Computed values

Formula & Space group & System & Method & Remark & Result \\
\hline
NbWS3Se & P3m1 & +2% uniaxial strain along [11-20] & GGA-PBE & - & density of states within about 0.2 eV of the Fermi level 0.447 states/eV per atom \\
TiTaVSi$_{6}$ & P2, #3 & uniaxial strain ∥ [010]: +3%, transverse dimensions constant & revTPSS & - & density of states within about 0.2 eV of the Fermi level 0.322 states/eV per atom \\
AgSiF₆ & P1̄, no. 2 & - & PBE+D3(BJ) & - & density of states within about 0.2 eV of the Fermi level 0.668 states/eV per atom \\
CrAlC & R$\bar{3}$m, #166 & - & vdW-DF-cx & - & density of states within about 0.2 eV of the Fermi level 0.807 states/eV per atom \\
VMoN2 & P-6m2 & on the lattice of TiMoN2 & optB88-vdW & - & density of states within about 0.2 eV of the Fermi level 0.539 states/eV per atom; mean Fermi velocity 3.746 10⁵ m/s \\
TiWNi$_{4}$ & C2/m, #12 & under biaxial strain of +2% in the (010) plane & GGA-PBEsol & - & density of states within about 0.2 eV of the Fermi level 0.712 states/eV per atom \\
Ga2MnGeTe5 & P3m1 & - & DFT-LDA & - & density of states within about 0.2 eV of the Fermi level 0.503 states/eV per atom; spin polarisation near the Fermi level -13.07 %; largest spin moment on one atom 3.317 μB \\
CoPdCu & P$\bar{3}$m1, #164 & - & GGA-PBE & - & density of states within about 0.2 eV of the Fermi level 0.918 states/eV per atom; spin polarisation near the Fermi level -61.52 %; largest spin moment on one atom 1.769 μB \\
PtCu$_{2}$Al$_{2}$ & R3m, #160 & - & DFT-LDA & - & density of states within about 0.2 eV of the Fermi level 0.384 states/eV per atom \\
CoAl & P3m1 & - & GGA-PBE & - & density of states within about 0.2 eV of the Fermi level 0.886 states/eV per atom; mean Fermi velocity 2.449 10⁵ m/s; spin polarisation near the Fermi level -48.16 %; largest spin moment on one atom 1.380 μB \\
SnSiGe$_{2}$ & R3m, #160 & under biaxial strain of +0.5% in the (10$\bar{1}$0) plane & GGA-PBEsol & - & density of states within about 0.2 eV of the Fermi level 0.065 states/eV per atom; energy relative to the unstrained cell 0.448 meV/atom; mean in-plane stress, positive in tension 0.641 GPa \\
Mg3Pd3As4 & P-43m & - & revTPSS & doubtful & density of states within about 0.2 eV of the Fermi level 0.534 states/eV per atom \\
Ge2SbGaTe5 & P3m1 & - & TPSS & - & density of states within about 0.2 eV of the Fermi level 0.271 states/eV per atom \\
ZrCuSi$_{2}$ & P4/nmm, #129 & - & GGA-PBE & - & density of states within about 0.2 eV of the Fermi level 0.389 states/eV per atom \\
MnZnO$_{2}$ & P3m1, #156 & under biaxial strain of -1.5% in the (0001) plane & GGA-PBEsol & - & density of states within about 0.2 eV of the Fermi level 0.102 states/eV per atom; spin polarisation near the Fermi level 78.18 %; largest spin moment on one atom 4.322 μB; energy relative to the unstrained cell 2.954 meV/atom; mean in-plane stress, positive in tension -2.444 GPa \\
VO$_{2}$ & Pnnm, #58 & at the lattice parameters of MnO$_{2}$ & r²SCAN & - & density of states within about 0.2 eV of the Fermi level 0.687 states/eV per atom; largest spin moment on one atom 0.689 μB \\